Simulation summary

| formula | symmetry | system | functional | result |
|---|---|---|---|---|
| melilite-type Ba2MgSi2O7 | - | Mg 2p3/2 XPS peak | HSE | binding energy from the valence band top 46.88 eV |
| ordered inverse spinel Mg2SnO4 | P4_122 | Sn 3d XPS peak, reference: white tin, in space group 141 | r²SCAN | binding energy from the valence band top 484.10 eV; binding energy shift -0.80 eV; initial state part of the shift -2.83 eV; screening part of the shift 2.03 eV |
| ordered Sc0.25Al0.75N | Cm | Al 2p3/2 XPS peak | HSE | binding energy from the valence band top 70.81 eV |
| chalcopyrite CuAlS2 | I-42d | Al 2p3/2 core level | HSE | binding energy from the valence band top 73.40 eV |
| Sr3SiO5 | P4/ncc | Si 2p core level, reference: silicon, in space group 227 | r²SCAN | binding energy from the valence band top 99.65 eV; binding energy shift 0.86 eV; initial state part of the shift -1.25 eV; screening part of the shift 2.11 eV |
| Ba2H3Br | P-3m1 | Br 3d XPS peak, reference: BiOBr, in space group 129 | r²SCAN | binding energy from the valence band top 69.26 eV; binding energy shift 2.96 eV; initial state part of the shift 2.35 eV; screening part of the shift 0.60 eV |
| NbRuSb half-Heusler | - | Ru 3d5/2 XPS peak | HSE | binding energy from the valence band top 277.44 eV |
| cubic BaTiO3 | Pm-3m | O 1s core level | HSE | binding energy from the valence band top 526.12 eV |
| β-Mg2Si | - | Mg 2p3/2 XPS peak | HSE | binding energy from the valence band top 50.00 eV |
| LaY3O6 | Ia-3 | Y 3d XPS peak, reference: yttrium, in space group 194 | r²SCAN | binding energy from the valence band top 154.77 eV; binding energy shift -1.03 eV; initial state part of the shift -3.42 eV; screening part of the shift 2.39 eV |
| wurtzite-stannite Cu2MgSiS4 | - | S 2p3/2 XPS peak | HSE | binding energy from the valence band top 161.34 eV |
| Ba7SrTi8O24 | I4mm | Ti 2p3/2 XPS peak | HSE | binding energy from the valence band top 455.54 eV |
| BaCu2S2 | Pnma | Cu 2p XPS peak, reference: copper, in space group 225 | r²SCAN | binding energy from the valence band top 932.78 eV; binding energy shift 0.08 eV; initial state part of the shift -1.00 eV; screening part of the shift 1.08 eV |
| monoclinic BaBiO3 | C2/m | Bi 4f7/2 core level | HSE | binding energy from the valence band top 155.81 eV |
| Ag2GaAlO4 | P-3m1 | O 1s core level | HSE | binding energy from the valence band top 527.88 eV |
| alpha-La2W2O9 | - | W 4f XPS peak, reference: tungsten, in space group 229 | r²SCAN | binding energy from the valence band top 32.88 eV; binding energy shift 1.48 eV; initial state part of the shift -0.13 eV; screening part of the shift 1.61 eV |
| BaTiOF4 | Pbcm | F 1s XPS peak | HSE | binding energy from the valence band top 680.01 eV |
| Ag2ZnSiO4 | Pc | Zn 2p3/2 core level | HSE | binding energy from the valence band top 1016.79 eV |
| CaYO(BO3) | Pnma | Ca 2p3/2 XPS peak | HSE | binding energy from the valence band top 342.94 eV |
| X1-La2SiO5 | - | O 1s XPS peak, reference: IrO2, in space group 136 | r²SCAN | binding energy from the valence band top 528.14 eV; binding energy shift -1.86 eV; initial state part of the shift -3.84 eV; screening part of the shift 1.98 eV |
| Mg3NiO4 | Pm-3m | O 1s XPS peak, reference: IrO2, in space group 136 | r²SCAN | binding energy from the valence band top 528.96 eV; binding energy shift -1.04 eV; initial state part of the shift -3.07 eV; screening part of the shift 2.03 eV |
| melilite-type Sr2MgGe2O7 | - | O 1s XPS peak, reference: IrO2, in space group 136 | r²SCAN | binding energy from the valence band top 528.17 eV; binding energy shift -1.83 eV; initial state part of the shift -4.06 eV; screening part of the shift 2.22 eV |
| Zn2Ge3O8 | P4_332 | Ge 3d5/2 XPS peak | HSE | binding energy from the valence band top 28.17 eV |
| BaCu2SnS4 | P3_121 | S 2p XPS peak, reference: 2H-TaS2, in space group 194 | r²SCAN | binding energy from the valence band top 161.71 eV; binding energy shift 0.90 eV; initial state part of the shift 0.45 eV; screening part of the shift 0.44 eV |